Calculated properties

Calculations on RhCu2Al6 (C2/m) with DFT-PBEsol yield an electronic density of states near the Fermi level (within about 0.2 eV) of 0.289 states/eV per atom. With DFT-PBEsol, we obtain for In1 N4 Ti3 (Pm-3m) (at the lattice parameters of Hf3InN4) an electronic density of states near the Fermi level (within about 0.2 eV) of 0.603 states/eV per atom and a largest on-site spin moment of 0.000 μB.